* C15 Al2La, under 1.5 GPa: PET-OMAD-S (machine-learned potential) volume 21.1 Å³ per atom
* HgPbSeTe (R3m, No. 160): PET-OMat-S (machine-learned potential) (remark: without LO-TO splitting) highest zone-center phonon 123 cm⁻¹
* K3B2Ta2NbO12 (Amm2, No. 38): PBEsol (remark: doubtful) hole mass (harmonic mean over directions) 3.061 m_e
* KGe2Br5 (I4/mcm, No. 140): PBEsol (remark: doubtful: it includes the strain energy of another functional's geometry) formation energy -0.99 eV per atom
* GeBi3SbTe7 (P3m1): rVV10 (remark: without LO-TO splitting) highest zone-center phonon 151 cm⁻¹
* PbSc2La2Si (I4mm, No. 107): PBEsol formation energy -0.57 eV per atom
* Al3CuCo (P3m1, No. 156), -2% (11-20) biaxial strain: EAM (force field) energy relative to the unstrained cell 3.429 meV/atom, mean in-plane stress, positive in tension -1.812 GPa
* Al3AsSe3 (R3m): revPBE calculated band gap 0.00 eV
* SnO (Pmn21, No. 31), -1% [001] uniaxial strain: GLLB-SC calculated band gap 2.44 eV; vs experimental value: unstrained SnO (P4/nmm): band gap 0.7 eV (indirect, optical absorption)
* RuWO4 (Pmmm, No. 47): PBEsol (remark: doubtful: the average over energy may be far from the value at the Fermi level itself, and can even change the other way) density of states within about 0.4 eV of the Fermi level 0.502 states/eV per atom
* GeSi5 (I-4m2, No. 119), under 2 GPa: PBEsol volume 20.0 Å³ per atom
* La2TiN2S2 (P-6m2), on the lattice of La2ZrN2S2: HSE06 calculated smallest direct gap 0.604 eV
* CoReP (Pnma, No. 62), shear strain of +1.12% between the [010] and [100] directions: PBEsol density of states within about 0.4 eV of the Fermi level 0.813 states/eV per atom
* NiPdPt2Si4 (Pm, No. 6): PBEsol lattice constant a 5.442 Å, lattice constant b 3.508 Å, lattice constant c 5.890 Å, density 9.860 g/cm³, mean distance to the nearest neighbour 2.371 Å, β of the conventional cell 90.23 °
* VO2 (Pmc21, No. 26), +4.5% (001) biaxial strain: PBE (remark: not the ground state) magnetic moment 0.00 μB per atom
* Ti2CO2 (I-4m2, No. 119): HSE06 calculated band gap 1.88 eV
* Zn5Al3 (F222): PET-OMat-S (machine-learned potential) formation energy 0.03 eV per atom
* SrSiP (R3, No. 146), in the unit cell of SrSiAs: r2SCAN (remark: doubtful: the average over energy may be far from the value at the Fermi level itself, and can even change the other way) density of states within about 0.4 eV of the Fermi level 0.365 states/eV per atom
* Mo2TiNbSi8 (Pm, No. 6): r2SCAN+rVV10 (remark: doubtful: it includes the strain energy of another functional's geometry) formation energy -0.28 eV per atom
* SbAuNAs (R3m, No. 160), under 3 GPa: LDA volume 19.8 Å³ per atom
* ordered Si0.25Ge0.75O2 (Immm, No. 71): PBE lattice constant a 5.687 Å, lattice constant b 6.224 Å, lattice constant c 6.248 Å, density 5.615 g/cm³, mean distance to the nearest neighbour 1.842 Å
* AlCrSm2O6 (P4/mmm, No. 123), under 4.5 GPa: PBE density of states within about 0.2 eV of the Fermi level 1.627 states/eV per atom, spin polarisation near the Fermi level 74.30 %, largest spin moment on one atom 5.239 μB
* NbMo (Cmmm): PW91 density of states at the Fermi level 0.606 states/eV per atom, mean Fermi velocity 7.880 10⁵ m/s
* rocksalt PbTe (Fm-3m, No. 225), -1% (001) biaxial strain: PBE0@PBE calculated band gap 1.52 eV; vs experimental value: unstrained PbTe (Fm-3m): band gap 0.3 eV (approximate)
* Sc2InGaO6 (R3): MACE-MPA-0+D3(BJ) (machine-learned potential) formation energy -2.82 eV per atom
* Ni2RhFe (Fm-3m, No. 225): PBE (remark: doubtful) calculated band gap 0.00 eV
* Mn6InGaC2 (Fm-3m), spins alternating (111) planes: PBEsol density 7.976 g/cm³, mean distance to the nearest neighbour 2.065 Å
* CuCoW8Si2 (P422, No. 89): revPBE (remark: doubtful: it includes the strain energy of another functional's geometry) formation energy 0.03 eV per atom
* ordered MoSe1.75S0.25, two-dimensional crystal, in-plane εxx = εyy = +1%: PBE electron effective mass 0.52 electron masses
* PtSn2S5Se (Cm, No. 8), +3% (100) biaxial strain: SevenNet-0+D3(BJ) (machine-learned potential) energy relative to the unstrained cell 7.439 meV/atom, mean in-plane stress, positive in tension 1.735 GPa
* BeZnSeTe (P3m1), -0.75% biaxial strain in the (0001) plane: optB88-vdW volume 22.9 Å³ per atom
* TiSi (Cmmm, No. 65), +1.5% (001) biaxial strain: r2SCAN density of states within about 0.2 eV of the Fermi level 0.527 states/eV per atom, energy relative to the unstrained cell 4.498 meV/atom, mean in-plane stress, positive in tension 3.215 GPa